Calculations on As substituting for Ga in alpha-Ga2O3 [R-3c] (1 in 16) with HSE yield a unit-cell edge length a of 5.010 Å, a unit-cell parameter c of 13.52 Å, an average nearest-neighbor distance at the 6-coordinate dopant site of 2.115 Å and a relative variation of the volume per atom of 1.795 %.

Calculations on the (10-11) surface of Nb6Mn7 [R-3m] (8.2 Å film) with BEEF-vdW yield a computed band gap Eg of 0.00 eV.

With GGA-PBEsol, we obtain for YNi2In [R-3m] a DOS near EF (about ±0.2 eV) of 0.640 states/eV per atom and a ⟨vF⟩ of 4.584 10⁵ m/s.

Calculations on the (100) surface of KP [P212121] (9.0 Å film) with MS-PBEl yield an E_vac − E_CBM of 2.18 eV.

Calculations on Fe5O8 (1 1 0) [C2/m] (d_slab = 14.3 Å) with r²SCAN yield a magnetization M of 1.49 Bohr magnetons per atom.

Calculations on a neutral Ga vacancy in Na2Ga2SSe3 [C2] (48-atom cell) with SCAN+rVV10 yield a total spin magnetic moment of the cell of 1 μ_B and a largest on-site spin moment of 0.304 μ_B.

With r²SCAN, we obtain for a neutral silver-on-gallium antisite defect (Ag_Ga) (5-fold site) in Sr2AgGa3Ge4 [P-4m2] (supercell size: 30 atoms) a mean outward relaxation of the nearest neighbours around the defect of 0.031 Å and a maximum change in position of a host atom of 0.079 Å.

With HSE, we obtain for EuCuOSe (1 0 0) [P4/nmm] (d_slab = 7.8 Å) a work function of 4.22 eV.